DFT results

Formula, Symmetry, Case, Method, Result, lab value
Ba-122 (BaFe2As2), -, +1.6% uniaxial strain along [001], PET-OMat-S (machine-learned potential), E(ε) − E(0) 0.703 meV per atom; stress along the uniaxial loading direction (positive for tension) 0.541 GPa, -
C, "Fd-3m, cubic", +0.5% biaxial strain in the (001) plane, HSE06, computed E_gap 5.16 eV, "unstrained C (diamond, Fd-3m): band gap = 5.5 eV (298 K)"